First-principles data

According to r2SCAN, intermetallic Y<sub>3</sub>MnFe<sub>8</sub> (R3m) has a ρλ figure of merit along the worst transport axis of 20.4 ×10⁻¹⁶ Ω m² and a current spin polarization of 58 %.

At the r2SCAN+U+rVV10 shifted to the HSE06 gap level, C<sub>12</sub>H<sub>24</sub>Ba<sub>2</sub>Cl<sub>2</sub>N<sub>4</sub>NiO<sub>18</sub> (P-1) shows a direct-transition absorption onset at α = 1 × 10⁴ cm⁻¹ of 4.28 eV, a theoretical offset of the absorption onset above the band gap of 0.45 eV, a direct-transition absorption onset at α = 10 × 10⁴ cm⁻¹ of 4.60 eV, an α<sub>dir</sub>(589 nm) of 0.00 per μm and an ideal solar cell efficiency η (thickness L = 0.5 μm, direct absorption) of 0.0 %.